1. ZnCdSn6Te8 (I4/mmm): r2SCAN meta-GGA (remark: doubtful: the cell and its end members may not have kept one structure) formation energy referenced to the P4/mmm phases of CdSn3Te4 and ZnSn3Te4 -0.244 meV per atom